- reaction Cu(Me-amd)* → Cu* + Me-amd* on Al-terminated θ-CuAl2(001) precovered with 21.9 Cu per nm², 1.46 nm² cell, Me-amd: N,N'-dimethylacetamidinate: harmonic transition-state theory on RPBE//rev-vdW-DF2 (remark: the layer has a lower arrangement that the search missed; the barrier may be too high, as the path starts above the reactants' lowest state; the surface itself rearranges; counts from the reactant's rearranged layer; the top may be too high, as its layer is in a higher form than the reactant's; the layer is metastable; may be too fast, as any rise to the separated fragments isn't counted) reactive sticking coefficient at 300 °C (log10) 0.0
- a-In–Ga–Zn–O with cation ratio In:Ga:Zn = 2:3:1, O atom (neighbours Zn at 2.00 Å (which has 5 O), Zn at 2.02 Å (5 O), In at 2.14 Å (6 O), In at 2.21 Å (6 O)), quenched, defect-free, sample ID 5, 1 eV broadening applied, energy calibrant: measured ZnO peak: r2SCAN with a full core hole (remark: such values missed their lab check; a learned potential made the glass) O K-edge absorption threshold (taken at a cross-section of 0.25 Mb) 531.52 eV, O K-edge absorption centroid position in the 528–548 eV window 538.40 eV, E$_{peak}$ (O K-edge XAS, peak 1 of 3) 532.7 eV, energy position of oxygen K-edge XANES peak 2 of 3 538.0 eV, O K-edge absorption peak energy (3rd of 3 peaks) 541.3 eV
- β-silicon nitride (P6$_{3}$/m), Ta$_{i}$, spin state with total moment 1 μB for defect charge 0 and 0 μB for defect charge -1, metastable form of the defect at charge -1: DFT-HSE06 (remark: one charge is never the lowest (negative U)) generalised configuration coordinate offset ΔQ between the 0 and -1 charge states 0.76 amu^½ Å, largest atom displacement on changing charge state, 0/-1 0.05 Å
- a-SiO$_{2}$ with 4.1 surface OH sites per nm², band of the Si-O stretch of OH bonded to Si (the lower in wavenumber of 2 such; one mode per cell) at the reacting site before the step O-H* + O-Ru(EtCp)* → (O)2Ru* + EtCpH (earlier: Ru(EtCp)(dmpd) binds at O-H and loses dmpd as Hdmpd; dmpd = 2,4-dimethylpentadienyl), slab model with a cell area of 1.5 nm²: DFT-PBEsol (remark: not checked against measurements; one small patch, and a learned potential made the glass) absolute IR intensity A per cell (E-field perpendicular to the surface) 19 km/mol
- zinc-blende GaSb (F-43m), Sb on Ga's site, charge +2, atom: Ga with 4 Sb at 2.64 to 2.68 Å, 4.4 Å from the defect: PBEsol ΔSCF on r2SCAN geometries (remark: such values missed their lab check, which had only other elements; one k-point can split like atoms by about 0.3 eV) Ga 2p core-level shift (CLS) referenced to the ideal bulk crystal 0.40 eV
- bare tetragonal SrTiO3(001), SrO-ended, ordered monolayer of the amine C18H39N (R-NH2 → RNH2*, R = octadecyl), surface density 4.95 molecules per nm², 3 in each cell: rev-vdW-DF2 number of gauche defects in the tails 0 per cell, average number of molecule–surface bonds 1 per molecule, average distance from the adsorbate's N to the surface Sr atoms it is bonded to 2.74 Å
- SiH$_{2}$Cl$_{2}$* → SiHCl$_{2}$* + H* on Mo$_{3}$Si(110), Si-terminated, 3.7 PF$_{3}$ nm⁻² precoverage, periodic surface cell of 1.35 square nanometres: RPBE//rev-vdW-DF2 (remark: the layer rearranges into a higher form than its reference, and a lower one may exist) reverse barrier referenced to the products adsorbed separately 0.31 eV, transition-state energy relative to the gas-phase reactant 0.69 eV, transition-state destabilization relative to the clean surface, both energies referenced to the gas (positive = less stable) 1.31 eV
- a-In–Ga–Zn–O with cation ratio In:Ga:Zn = 3:2:1, Ga atom (bonded to 4 O at 1.81 to 1.90 Å), sample 3, generated by quenching, no defect introduced: LAK on r2SCAN geometries (remark: such values missed their lab check; a learned potential made the glass; the sign means little, as η is near 1) nuclear quadrupole coupling constant C_Q of ⁷¹Ga -13.6 MHz
- a-HfO$_{2}$/a-SiO$_{2}$ stack, Si atom (bonded to 4 O at 1.58 to 1.77 Å; 2.4 Å from the defect's centre; 5.3 Å into the amorphous SiO2 from the other interface) at interstitial H (charge +1; 5.7 Å into the amorphous SiO2 from the interface) in a stack: r2SCAN ΔSCF on HSE06 geometries (remark: atoms' shifts narrowly missed their lab check; one small model of the interface; the frozen core made Si's shifts 12% too large in test molecules) ΔE$_{B}$(Si 2p) referenced to the average line position inside the a-SiO$_{2}$ layer without the defect 1.68 eV
- initially bare rutile SnO$_{2}$(110) surface at HBr coverage of 2.3 nm⁻², in-plane supercell area: 1.29 nm2: r2SCAN+rVV10 (remark: from a provisional projection; sensitive to the slab's thickness) mean ICOHP per H–O bond, added H with 1 O neighbours -8.98 eV, avg. H-O bond order from ICOBI, added H on 1 O 0.74
- a-InGaZnO$_{4}$ with 6.9 surface OH sites per nm², band of the bend of OH bonded to two Zn (mixed with the Mo-O stretch of O bonded to Ga and Mo; one mode per cell) at the reacting site before the step O-H* + O-MoO2Cl* → (O)2MoO2* + HCl (earlier: MoO2Cl2 binds at O-H and loses Cl as HCl), slab model with a cell area of 1.2 nm²: r2SCAN+rVV10 (remark: such values missed their lab check in r2SCAN+rVV10; one small patch, and a learned potential made the glass) wave number (harmonic) 819 cm^-1, harmonic frequency with H replaced by D 616 cm^-1
- a-In–Ga–Zn–O with cation ratio In:Ga:Zn = 2:1:1, O atom (bonded to 3 In at 2.08 to 2.16 Å), sample 8, generated by quenching, no defect introduced: LAK on r2SCAN geometries (remark: such values missed their lab check; a learned potential made the glass) ¹⁷O QCC (C_Q) -2.79 MHz
- hexagonal silicon carbide (P6$_{3}$mc), He_i at the 90° Si-core Shockley partial in the basal plane, 4H polytype, Burgers vector 1/3⟨1-100⟩, line along ⟨11-20⟩, glide plane (0001), core structure: glide set, with the double-period reconstruction, one defect per 12.3 Å of line: HSE06 on r2SCAN geometries (remark: the same calculation in r2SCAN missed its lab check in Si) defect–dislocation interaction energy at defect charge q = 0, with attraction counted as positive 0.57 eV
- monoclinic arsenic triselenide (C2/m), Au$_{i}$: DFT-HSE06 (remark: a lower state may be missing; this method missed its lab check) lowest stable charge state -1 e
- a-In–Ga–Zn–O with cation ratio In:Ga:Zn = 1:4:1, O atom (bonded to 2 In and 2 Ga; 3.69 Å from the defect) at interstitial H (charge -1; as a hydroxyl; nearest metals Ga at 2.2 Å, Ga at 2.7 Å, Ga at 2.7 Å, Ga at 2.8 Å and In at 3.0 Å): DFT-r2SCAN (remark: not checked against measurements; a learned potential made the glass; metals trap two of the electrons, and in HSE06 such forms are almost never as stable as charge +1; includes a lasting rearrangement of the glass; without the cell's charged background, about 0.2 eV higher per unit of positive charge; with the core hole its sign may differ) initial-state O 1s binding energy relative to the average for oxygen in the defect-free film 0.74 eV, initial-state O 1s core-level binding energy shift relative to the same atom in the defect-free structure 0.11 eV
- AlSb (F-43m), interstitial K: DD-RSH-CAM + a hydrogenic model with r2SCAN's band mass (remark: a lower state may be missing; spin-orbit coupling matters here, and is left out; this method missed its lab check) (0/+) level relative to the valence band maximum 1.76 eV, (0/+) level's depth below the conduction band minimum 0.03 eV
- amorphous indium zinc oxide with an atomic In:Zn ratio of 5:1, O atom (bonded to 3 In at 2.05 to 2.13 Å), sample 3, generated by quenching, no defect introduced: LAK on r2SCAN geometries (remark: such values missed their lab check; a learned potential made the glass) ¹⁷O QCC (C_Q) 3.56 MHz
- GaN(10$\bar{1}$0) with one F on each top Ga and one H on each top N, after 2.0 N per nm² are each replaced by 3 F, reaction N(surface) + 3 HF(g) → 3 F(surface) + NH3(g), in-plane supercell area: 0.99 nm2: r2SCAN+rVV10 (remark: not checked against measurements; a rebuilt layer, which a real surface needn't reach) average ΔE of reaction over the coverage range from zero to the present coverage -1.59 eV, mean reaction energy between 1.0 nm⁻² and this coverage -2.17 eV
- interstitial H near the interface of SiO2 on Si(111), 0.8 Å into the amorphous SiO2 from interface 2, bonded to 1 O at charge +1, bonded to 1 Si at charge -1: DFT-HSE06 (remark: one site in one model; its rebonding leaves an atom further out short of a bond) net spin magnetic moment in charge state 0 1 Bohr magnetons, H–Si bond length, the shortest bond of the H atom, in charge state 0 1.488 Å, intrinsic atomic orbital charge, H atom, q = 0 -0.13 e, largest local magnetic moment by Hirshfeld analysis, on Si, charge state 0 0.42 Bohr magnetons
- wurtzite zinc oxide, S$_{O}$, charge +1, spin 1/2, about C1 symmetry, nucleus: O with 4 Zn at 1.96 to 1.98 Å, 3.24 Å from the atom with the most spin: DFT-HSE06 (remark: this charge is never the stable one; not fully relaxed; probably depends on the cell's size; sensitive to the k-mesh; rough, as it's sensitive to the k-mesh) Fermi contact hyperfine coupling a$_{iso}$ of ¹⁷O -2.48 MHz, anisotropic ¹⁷O hyperfine coupling constant b (A∥ = a + 2b) -5.59 MHz
- Ga3AlP4 (P-43m), interstitial Ti, an ordered alloy: DFT-HSE06 closest titanium–phosphorus distance, charge state +3 2.39 Å, closest titanium–gallium distance, charge state +2 2.60 Å, closest titanium–gallium distance, charge state +1 2.57 Å, closest titanium–gallium distance, charge state 0 2.54 Å
- first intermediate in the aqueous cleavage of the Si-Si bond of SiF3-SiH2CH3 (a cluster model of carbon-doped silicon) by OH⁻, 3 further explicit waters, etchant at 1 mol/L, associative path; at this point: adduct: B3LYP-D4/C-PCM Si–Si distance to the leaving group 2.345 Å, length of the new Si-O bond 1.688 Å, entering group–reaction centre–leaving group bond angle 125 degrees
- SiH$_{3}$Cl* scission to SiH$_{3}$* + Cl* on Si-terminated NbSi$_{2}$ (10$\bar{1}$2) precovered by 9.1 Cl nm⁻², periodic surface cell of 1.53 square nanometres: harmonic transition-state theory on rev-vdW-DF2 (remark: this method missed its lab check on clean surfaces' barriers; the layer has a lower arrangement that the search missed; the barrier may be too high, as the path starts above the reactants' lowest state; the surface itself rearranges; counts from the reactant's rearranged layer; the top may be too high, as its layer is in a higher form than the reactant's; the search may have missed a lower arrangement of the layer; may include a further rebuilding of the surface) log10 of the probability of reaction per impinging gas molecule at 300 °C, provided the layer does not block it -23.5
- reaction Ti(CH3CH(CH3)O)4* + H* → Ti(CH3CH(CH3)O)3* + CH3CH(CH3)OH* on Si-terminated C54-TiSi2(111) precovered with 13.2 H per nm², periodic surface cell of 1.82 square nanometres: harmonic transition-state theory on rev-vdW-DF2 (remark: this method missed its lab check on clean surfaces' barriers; the surface itself rearranges; the layer rearranges into a lower form than its reference; the layer has a lower arrangement that the search missed; the layer rearranges into a higher form than its reference, and a lower one may exist; the search may have missed a lower arrangement of the layer; may include a further rebuilding of the surface; the barrier may be too low, as DFT didn't follow the whole path; may be too fast, as any rise to the separated fragments isn't counted) log10 of the forward rate coefficient in s⁻¹ per surface site at 200 °C, for unit coverages of the reactants -4.4, log10 of the forward rate coefficient in s⁻¹ per surface site at 300 °C, for unit coverages of the reactants -1.3, log10 of the forward rate coefficient in s⁻¹ per surface site at 400 °C, for unit coverages of the reactants 0.9
- zinc-blende gallium phosphide (F$\bar{4}$3m), vanadium atom occupying a Ga lattice site, total magnetic moment 2 μB for q = 0 and 3 μB for q = -1: HISS (remark: such values missed their lab check) luminescence band width at 0 K for capture of an electron by the defect with charge 0 0.16 eV, emission linewidth at 0 K for hole capture by the -1 charge state 0.17 eV
- bare Al(111), band of the symmetric Mo-O stretch of O bonded to Al and Mo (one mode per cell) at the reacting site after the step MoO2Cl2 → MoO2Cl* + Cl*, 1.1 nm² cell: r2SCAN+rVV10 (remark: the product may have lower forms) average interatomic distance in the bonds that stretch 1.850 Å, interatomic force constant along the bond axis, from the Cartesian Hessian 20.3 eV/Å²
- amorphous Ta$_{2}$O$_{5}$ slab terminated with OH at an areal density of 4.7 nm⁻², etch step HF(g) → F (on 1 Ta) + H (on 1 OH) (HF splitting its H-F bond, starting over Ta and O), lateral cell size: 1.27 nm²: r2SCAN+rVV10 (remark: one patch of a glass that a learned potential made; the surface is metastable, as it has a lower form; so low a frequency is only rough) lower-bound value of the transition structure's imaginary frequency 74 cm^-1
- zinc-blende gallium arsenide, B$_{Ga}$-Sn$_{Ga}$ complex, defect charge of +1: DFT-r2SCAN As Bader charge (one atom, 4.4 Å from the defect center) -0.66 e, mean Bader charge per atom for 4 Ga atoms lying 5.2 Å from the defect center 0.66 e, Ga Bader charge (one atom, 5.9 Å from the defect center) 0.66 e
- the gas-phase dissociative ionization e⁻ + SiEt(OMe)3 → Si(OMe)3⁺ + C2H5 + 2 e⁻: CCSD(T)//ωB97X-D3(BJ) (remark: not checked against measurements) thermodynamic energy threshold E$_{thr}$ at 0 K 10.02 eV
- gaseous Ga(OH), name: hydroxogallium: G0W0@ωB97X-D3(BJ)//ωB97X-D3(BJ) (remark: not checked against measurements) BE of occupied level 2 (levels counted from the highest, degeneracies grouped) 11.3 eV, BE of occupied level 3 (levels counted from the highest, degeneracies grouped) 12.4 eV, BE of occupied level 4 (levels counted from the highest, degeneracies grouped) 16.6 eV, BE of occupied level 5 (levels counted from the highest, degeneracies grouped) 26.2 eV, BE of occupied level 6 (levels counted from the highest, degeneracies grouped) 29.9 eV
- diffusion of the pair of substitutional Sn and a vacancy on Si sites along the (110) twin boundary in MnP-type NiSi: RPBE (remark: not checked against measurements) E$_{m}$ along [001] 1.88 eV, E$_{m}$ along [1$\bar{1}$0] 1.88 eV, lowest-direction migration energy relative to bulk 0.53 eV, migration barrier in the easiest direction minus the bulk's, plus the segregation energy -0.45 eV
- amorphous In-Zn oxide (In:Zn = 1:5), Zn atom (bonded to 4 O; to 5 O without the defect; 3.23 Å from the defect) at interstitial H (charge -1; as H on metal; nearest metals Zn at 1.6 Å, Zn at 1.7 Å, Zn at 2.9 Å, Zn at 3.2 Å and Zn at 3.2 Å): HSE06 on r2SCAN geometries (remark: such values missed their lab check; a learned potential made the glass; usually not the lowest form at this charge; includes a lasting rearrangement of the glass) ⁶⁷Zn quadrupole coupling C_Q (eQV_zz/h) -20.8 MHz